DSH run on YNaO₂ (space group P6₃/mmc), +2% uniaxial strain along [11-20], other dimensions held finished: theoretical minimum direct band gap = 7.130 eV
MACE-MPA-0+D3(BJ) (machine-learned potential) run on In₄PAsSb₂ (space group R3m), at 1 GPa (remark: without LO-TO splitting) finished: maximum zone-center phonon frequency (no LO-TO splitting) = 296 cm⁻¹
BEEF-vdW run on rocksaline MoMgN₂ finished: theoretical minimum direct band gap = 1.629 eV
PBEsol run on PbTa₂ (space group I4/mmm) finished: mean atomic volume = 19 Å³/atom
HSE06 run on TaScO₄ (space group Pnc2) finished: cell parameter a = 5.141 angstrom, lattice parameter b = 4.775 angstrom, unit cell dimension c = 5.678 angstrom, mass per unit volume = 6.907 g/cm³, average nearest-neighbour interatomic distance = 1.948 angstrom
r2SCAN run on ScAgGaSn (space group Pmmm) finished: mean atomic volume = 19 Å³/atom
r2SCAN run on Sn₃Ag₂Au₂Ba₂Ge (space group C2) (remark: doubtful: the cell and its end members may not have kept one structure) finished: alloy formation enthalpy from the I4̄m2 parent compounds BaAuAgGe₂ and BaAuAgSn₂ = -7.712 meV per atom
HSE06 run on Na2MgBrClI2 (space group Immm) finished: theoretical minimum direct band gap = 4.337 eV
HSE06 run on Ag₃As (space group Pm3̄m) finished: mass per unit volume = 5.319 g/cm³, average nearest-neighbour interatomic distance = 2.496 angstrom, cell parameter a = 4.992 angstrom, ⟨d_NN⟩ (Ag site, 2-fold coordination) = 2.496 angstrom
PBEsol run on Ni₇Co (space group Cmmm) (remark: doubtful: it relaxed to a cell whose proportions differ from the given one's by over 8%) finished: mean atomic volume = 10 Å³/atom
r2SCAN run on Nb4ZnAlN2 (space group P-6m2) finished: mass per unit volume = 7.301 g/cm³, average nearest-neighbour interatomic distance = 2.347 angstrom, cell parameter a = 3.007 angstrom, unit cell dimension c = 14.29 angstrom, ⟨d_NN⟩ (Nb site, 3-fold coordination) = 2.184 angstrom
r2SCAN run on ZnMgSeTe (space group R3m), -1.6% biaxial strain in the (0001) plane finished: cell parameter a = 4.207 angstrom, unit cell dimension c = 21.13 angstrom, mass per unit volume = 4.558 g/cm³, average nearest-neighbour interatomic distance = 2.524 angstrom, distance from magnesium to the closest atom in its first coordination shell = 2.561 angstrom, largest Mg–ligand distance in the first coordination shell = 2.807 angstrom